First-principles data

Task: estimate the DFT (r2SCAN) result for the (100) surface of tetragonal YOF (P4/nmm) (5.7 Å film).
Answer: E_vac − E_CBM 0.95 eV